Calculated properties

Formula & Space group & System & Functional & Remark & Result & expt. \\
\hline
cobalt trifluoride & C2/c & transition: Néel & r2SCAN fit to orders, Monte Carlo & - & Néel temperature by the fit to orders 426 K & CoF3 (R-3c): Néel temperature = 460 K (Mössbauer spectroscopy) \\
Ni₃Re₄O₁₂ & Im3̄ & - & PBE & - & bulk modulus 255 GPa & - \\
silver molybdate & Fd3̄m & - & r²SCAN & - & density 6.20 g/cm³; energy above competing phases -24 meV/atom; cohesive energy 4.54 eV/atom & density = 6.18 g/cm³ (cubic, 298 K) \\
Li₉Fe₅F₂₀ & C2 & - & r2SCAN+U & the magnetic order is undecided & largest atomic moment 4.04 μB; magnetisation 0.34 T; lead of parallel spins over the best other order 0.0 meV per magnetic atom & - \\
LiV₃O₄ & Pm3̄m & - & r2SCAN+U & - & density 5.00 g/cm³; states at Fermi level 0.43 per eV per atom & - \\
KNa5O3 & P-3m1 & - & r²SCAN & - & volume 15.3 Å³ per atom & - \\
Cs₃CuBr₂F₃ & P1̄ & - & r²SCAN & - & volume 30.9 Å³ per atom & - \\
LiSrN3 & C2/m & - & PBE & - & volume 13.4 Å³ per atom & - \\
Cs₂KAuF₆ & P4/m & - & HSE06 & - & calculated least direct gap 2.58 eV & - \\
iron vanadate & I4₁md & - & r2SCAN+U & - & largest altermagnetic splitting 0.62 eV; mean altermagnetic splitting 0.107 eV; lead of the best altermagnetic order over the best other 22.3 meV per magnetic atom & - \\
Na₃Mn₂SbO₆ & C2/m & - & PBEsol+DMFT at 600 K & - & magnetic ions' share of the states at the poorer edge of the gap by DMFT, taken as 0 if there is no gap or a wide band sets it 0.0 %; mean lasting moment of the Mn atoms by DMFT 4.9 μB & - \\
GdAgSi & P6̄m2 & - & r²SCAN & - & largest atomic moment 7.18 μB; magnetisation 1.37 T; size of the spin polarisation at Fermi level 5 %; lead of parallel spins over the best other order 21 meV per magnetic atom & - \\
CsSnICl₂ & Cm & - & HSE06 & - & volume 43.0 Å³ per atom & - \\
ilmenite-type CuVO₃ & R3̄ & - & HSE06 & - & calculated band gap 1.45 eV & - \\
K₂YCuSb₂ & P4̄m2 & - & r²SCAN & - & formation energy -0.69 eV per atom & - \\
YTh2SiN5 & P-4c2 & - & the Wannier-Mott model (on r2SCAN's masses and permittivity) & by the Wannier-Mott model & calculated binding energy of the exciton that the optical gap counts 0.11 eV & - \\